As<sub>2</sub>Te<sub>2</sub>S [C2/m, #12] | HSE06+D3 | computed band gap 0.37 eV
Pu<sub>4</sub>O<sub>4</sub>ICl<sub>3</sub> [I4mm, #107] | DFT-r2SCAN (remark: doubtful) | computed band gap 0.00 eV
In2Ga3AsSb4 [Imm2], (100) surface, 8.7 Å film | WC | computed band gap 0.63 eV
Ti3IrO [Cmcm] | r2SCAN+rVV10 | computed band gap 0.00 eV